P4/mbm KAlF4(001) on P2/c ScNbO4(010) | r2SCAN+rVV10 | interfacial work of separation 0.329 J/m2 | minimum distance across the interface d_min 2.70 Å | interface dipole (ID) -1.05 eV
Imma Zn2SnO4(100) [spinel (110)] on P21/c As2Se3(010), fit 2 | r2SCAN+rVV10 | interfacial work of separation 0.650 J/m2 | minimum distance across the interface d_min 1.91 Å | interface dipole (ID) -0.126 eV
orthorhombic GeS (001)/tetragonal CuBSe₂ (101), fit 2 | r2SCAN+rVV10 | interfacial work of separation 0.562 J/m2 | minimum distance across the interface d_min 2.26 Å | interface dipole (ID) -0.426 eV
orthorhombic Ga (001)/tetragonal ZrO₂ (001), fit 3 | r2SCAN+rVV10 (remark: this method failed a lab check: work of separation) | interfacial work of separation 0.685 J/m2
cubic Al (111)/trigonal Sm₂O₂S (011̄1) | r2SCAN+rVV10 (remark: this method failed a lab check: work of separation) | interfacial work of separation 0.896 J/m2
cubic NbIr₃ (110)/cubic CdO (100), fit 2 | r2SCAN+rVV10 (remark: this method failed a lab check: work of separation) | interfacial work of separation 2.25 J/m2
cubic MgO (100)/hexagonal CaP (101̄0) | r2SCAN+rVV10 | interfacial work of separation 0.867 J/m2 | minimum distance across the interface d_min 2.41 Å | interface dipole (ID) -0.742 eV
cubic Mg₂GeO₄ (110)/cubic BeTe (110) | r2SCAN+rVV10 | interfacial work of separation 2.09 J/m2 | minimum distance across the interface d_min 1.47 Å | interface dipole (ID) 0.300 eV
rhombohedral MgPdF₆ (0001)/rhombohedral SrNiF₆ (112̄0) | r2SCAN+rVV10 | interfacial work of separation 0.233 J/m2 | minimum distance across the interface d_min 1.96 Å | interface dipole (ID) 2.57 eV
cubic ZnTe (110)/tetragonal ZnSnSb₂ (110) | r2SCAN+rVV10 | interfacial work of separation 1.01 J/m2 | minimum distance across the interface d_min 2.59 Å | interface dipole (ID) 0.0250 eV
cubic SrTiO₃ (100)/cubic GaAs (100), fit 2 | r2SCAN+rVV10 | interfacial work of separation 1.32 J/m2 | minimum distance across the interface d_min 1.87 Å | interface dipole (ID) -0.426 eV
cubic SrF₂ (110)/tetragonal BaMoO₄ (001) | r2SCAN+rVV10 | interfacial work of separation 0.667 J/m2 | minimum distance across the interface d_min 2.48 Å | interface dipole (ID) -0.900 eV